Simulation summary

9R-BaRuO3 in R-3m
functional: PBE+D3
m_spin(Ru): 0.54 μB

layered perovskite distrontium ruthenate in I4/mmm, No. 139
functional: SCAN
m_spin(Ru): 1.07 μB